Computed values

Q: What does DFT (r2SCAN) give for Pd5InP [P4/mmm]?
A: The phonon free energy Fph(50 K) is 29 meV/atom, the phonon free energy Fph(100 K) is 25 meV/atom, the phonon free energy Fph(200 K) is 5 meV/atom, the phonon free energy Fph(298 K) is -27 meV/atom, the phonon free energy Fph(600 K) is -165 meV/atom and the phonon free energy Fph(1000 K) is -409 meV/atom.